DFT results

r2SCAN+rVV10//rev-vdW-DF2 predicts that a layer of atomic bromine adsorbed on the β-Mo2N(001) face terminated by both molybdenum and nitrogen (slab cell with a surface area of 1.08 nm²) (remark: not checked against measurements; lies above a mixture of thinner and denser layers in rev-vdW-DF2) has an E_f per adsorbate at 10.2 nm⁻² (average, referenced to Br2(g)) of -1.92 eV.

DFT (r2SCAN) predicts that P63mc 4H-SiC with 0.781% substitution of C by Ge (3.8×10²⁰ cm⁻³) (periodic array of neutral dopants, site beside 4 Si (quasi-cubic), at the undoped r2SCAN lattice, site symmetry 3m) (remark: not checked against measurements; another form is close in energy, and other methods may prefer it) has a mean NN distance d_NN of Ge of 2.163 Å, a smallest interatomic separation between Ge and its nearest neighbors (NN) of 2.162 Å, a largest distance from Ge to a nearest neighbor of 2.164 Å, a Ge displacement from the substitutional site of 0.02 Å, a mean radius R_1 of the replaced atom's first coordination shell in the dopant-free host of 1.887 Å and an average relative lattice constant change expected on relaxing the supercell of 0.210 %.

r2SCAN+rVV10 gives a surface Hf atom (bonded to 7 O; 1.4 Å below the surface's top heavy atom; one of 3 alike) of bare, unpassivated (-111) surface of the monoclinic polymorph of HfO2 a smallest bond length d(Hf–O) of 1.97 Å and a distance from Hf to its farthest bonded O neighbor of 2.34 Å.

HSE06 on r2SCAN geometries gives a Ga atom (bonded to 4 O; 2.02 Å from the defect) at an O vacancy (charge +2; the missing O was bonded to 2 Ga and 1 Zn; nearest metals Ga at 1.8 Å, Ga at 2.0 Å, Zn at 2.3 Å, Zn at 3.0 Å and Zn at 3.7 Å) in InGaZnO4 (amorphous, low density, 5.24 g/cm³) (remark: such values missed their lab check; a learned potential made the glass; includes a lasting rearrangement of the glass) a ⁷¹Ga quadrupole coupling C_Q (eQV_zz/h) of 24.0 MHz.

r2SCAN ΔSCF on r2SCAN+rVV10 geometries gives a Br atom (bonded to Si of the surface) of reacted HfBr4 (split into Br3ClHf (with Cl from the slab, with no bond to the surface) and Br (on Si)) on Si(100)-(2×1), with one Cl on each dimer atom (coverage 0.85 per nm²) (remark: its lab check passed, but had no case like this; other products may be lower) a Br 3d5/2 core-level binding energy (CLBE, from the surface's pre-adsorption vacuum level, aligned to one measured peak) of 74.66 eV.

PBE0-D3(BJ)//ωB97X-D3(BJ) predicts that dissociative electron attachment to gas-phase SiCl2(OSiH3) producing SiCl2⁻ and SiH3O (remark: not checked against measurements) has a thermodynamic threshold energy at 0 K of 2.49 eV.

DFT (PBEsol) predicts that the band of the N-H stretch of hydrogen-bonded NH2 bonded to Al (3 modes per cell) on AlN(0001) with three NH2 and one NH3 per four surface Al atoms (one adsorbate on each) (1.0 nm² per periodic cell) (remark: the slab has an unscreened polarization field) has a bond length averaged over the stretching bonds of 1.036 Å.

harmonic transition-state theory on rev-vdW-DF2 gives the decomposition CH2CC* → CHCC* + H* over Si-terminated IrSi(011), indexed with b < a < c (remark: this method missed its lab check on barriers) a log₁₀ of the forward rate constant k_f (s⁻¹) at 200 °C of 1.5, a log₁₀ of the forward rate constant k_f (s⁻¹) at 300 °C of 3.5, a log₁₀ of the forward rate constant k_f (s⁻¹) at 400 °C of 5.0 and a log10 of the reverse rate constant in s⁻¹ at 300 °C, per site at unit coverages of 6.3.

harmonic transition-state theory on rev-vdW-DF2 predicts that the reaction Ru(C2H4)Cp(CO)2* → RuCp(CO)2* + C2H4* on Ru(10-15) (remark: this method missed its lab check on barriers; the saddle is mainly another motion than the bond's breaking) has a log₁₀ of the forward rate constant k_f (s⁻¹) at 200 °C of 12.1, a log₁₀ of the forward rate constant k_f (s⁻¹) at 300 °C of 12.2, a log₁₀ of the forward rate constant k_f (s⁻¹) at 400 °C of 12.4 and a log10 of the reverse rate constant in s⁻¹ at 300 °C, per site at unit coverages of 3.8.

HSE06 on r2SCAN geometries predicts that P-4m2 Si3Ge doped with 1.5×10²¹ cm⁻³ B (12.5% of the Ge sites) (ordered alloy, periodic dopants in charge state q = 0, undoped lattice parameters from r2SCAN, w/o SOC) (remark: this method missed its lab check) has a computed band-gap change ΔE_g for jellium hole doping of the pure host to the same carrier concentration of -0.002 eV, a conductivity effective mass of the undoped host with an equal hole concentration in jellium of 0.374 m_e and an unscreened intraband plasma energy ħω_p of the undoped host cell charged with an equal number of holes in jellium of 2.36 eV.

r2SCAN+rVV10 gives antipolar HfO2 (orthorhombic, Pbca, No. 61) with cation-site occupancies of 3.12% Y and 3.12% Sc and a compensating O-site vacancy fraction of 1.56% (zero stress, one Hf30YScO63 special quasirandom structure (SQS)) (remark: not checked against measurements) an energy referenced to the polar Pca21 structure of -15.0 meV per formula unit.

r2SCAN on HSE06 geometries predicts that a missing zirconium atom in monoclinic zirconium(IV) oxide (charge -1, spin 1/2, about C1 symmetry, nucleus: Zr with 7 O at 2.06 to 2.28 Å, 5.8 Å from the atom with the most spin) (remark: the state is in doubt; the isotropic part is numerically unsure by about 3 MHz; the isotropic part lacks core polarization; in a test radical the isotropic part was over 25% off the all-electron value) has an isotropic ⁹¹Zr HFCC of -0.83 MHz.

r2SCAN ΔSCF on r2SCAN+rVV10 geometries gives an O atom (in Cl2HHfO; bonded to H and Hf; accepting an H bond from O) of the adsorbed product of the step O-HfCl3* + H2O → O-HfCl2(OH)* + HCl (earlier: HfCl4 binds at O-H and loses Cl as HCl) on SiO2(101) (α-cristobalite, single SiOH: 4.9 nm⁻²) (0.61 nm⁻² coverage) (remark: not checked against measurements; the product may have lower forms) an O 1s binding energy shift relative to O bonded to 2 H in gas-phase H2O of -1.84 eV, an initial-state term of ΔE_B(O 1s) relative to O attached to 2 H in H2O gas of 0.73 eV and an O 1s final-state shift (screening part only) vs. O bonded to 2 H in H2O(g) of -2.57 eV.

transition-state theory on HSE06-D3(BJ)//r2SCAN+rVV10 predicts that the reaction N-H* + Ru(EtCp)2 → N-Ru(EtCp)* + EtCpH (Ru(EtCp)2 = bis(ethylcyclopentadienyl)ruthenium) at a full inhibitor layer of HCOOH (bound by HCOOH + NH2* → CHO2* + NH3; 4.3 per nm²), less one molecule per cell, on amorphous Si3N4 with 4.3 NH2 and 4.3 NH per nm² (1.16 nm² cell, gas at 10 Pa) (remark: not checked against measurements; its edge-sharing tetrahedra may be unusually reactive; one patch of a glass that a learned potential made; the separated products may be too high; the slab has a lower form; with estimated vibrations) has an Arrhenius activation energy for product desorption into the gas phase at 250 °C of 1.25 eV and a log10 of the desorption rate constant of the gaseous product in s⁻¹ at 250 °C of 6.3.

rev-vdW-DF2 gives the reaction Ti(CH3CH(CH3)O)4* + H* → Ti(CH3CH(CH3)O)3* + CH3CH(CH3)OH* on N/Ti-terminated TiN(100) (remark: this method puts whole depositions too far uphill) a ΔE_r (each adsorbed species calculated separately) of 1.48 eV.

r2SCAN+rVV10 predicts that Sn(NMe2)4 adsorbed on Ir(111), with a quarter layer of O in fcc hollows (2×2) (coverage 0.98 per nm², intact) (remark: partly dissociated, with a bond stretched by over 18%) has a shortest adsorbate–surface Sn–Ir distance of 2.67 Å, a shortest adsorbate–surface Sn–O distance of 2.40 Å, a shortest adsorbate–surface N–Ir distance of 2.15 Å, a largest change in d(Sn–N) from the free to the adsorbed molecule of 0.433 Å, a largest change in d(C–N) from the free to the adsorbed molecule of 0.023 Å and a largest change in d(C–H) from the free to the adsorbed molecule of -0.017 Å.